[DD-RSH-CAM] Mg2SnS4 [Pnma, no. 62], S monovacancy, crystallographic site 8d, x/a = 0.17, y/b = 0.5, z/c = 0.24 (remark: further charges may be stable): (2+/0) thermodynamic transition level above the valence band edge = 1.57 eV, (2+/0) thermodynamic transition level below the conduction band edge = 2.31 eV